Calculated properties

formula; space group; case; measured; method; result
ScTiCN; P4/mmm; -; -; DFT (r2SCAN); E_form -1.48 eV per atom
Cu12Fe17RuO40; C2/m; -; -; DFT (r2SCAN); volume 10.5 Å3/atom
Li3MnO2F2; Cc; transition: Néel; -; HSE06 fit to orders, Monte Carlo; T_N from exchange constants fitted to HSE06 energies of spin configurations 131 K
LiMn2Pt2Ga; Pmmm; -; -; DFT (r2SCAN); bulk modulus B 122 GPa
TeO; P42/mnm; -; -; r2SCAN+rVV10; E_form -0.68 eV per atom
Na2Se2O7; P-1; -; Na2Se2O7 (phase not stated): formation enthalpy -1322 kJ/mol (single crystal, 298.15 K, calorimetry); r2SCAN0; E_form -1.14 eV per atom
Nb3N2; C2/m; -; -; DFT (r2SCAN); E_form -1.14 eV per atom
Sr2Bi2O7; Imma; -; -; hybrid DFT (HSE06); calculated minimum direct band gap 1.79 eV
SrCoMoN3; P21; -; -; DFT (r2SCAN); calculated band gap 0.00 eV
NiMoO3; Cmcm; -; -; r2SCAN+U; E_form -1.71 eV per atom
Co3Rh4Pt; P63/mmc; -; -; DFT (r2SCAN); "volumetric mass density 12.36 g/cc; cohesive energy 5.21 eV per atom; DOS(EF) 0.841 per eV per atom"
Cr3Mn3In2; P4/mmm; -; -; DFT (r2SCAN); volume 15.9 Å3/atom
Ga2IrO5; R-3m; -; -; DFT (r2SCAN); volume 12.8 Å3/atom
Mg2VO3 (10-12) surface; P-3m1; -; -; r2SCAN+U; surface formation energy 1.19 J/m²
In23C40F37; P1; without spin polarization; -; r2SCAN+rVV10; "rigidity modulus 35.2 GPa; Young's modulus (Y) 89.1 GPa"
Mg3NTe2; P4/nmm; -; -; r2SCAN+rVV10; E_form -0.89 eV per atom